{"compound": "Al2S2Te", "space_group": "I41md", "method": "WC", "hole effective mass (harmonic mean over directions) [m_e]": 1.702}
{"compound": "CsRbInBr5", "space_group": "Pmmm", "method": "r2SCAN", "remark": "doubtful", "hole effective mass (harmonic mean over directions) [m_e]": 1.212}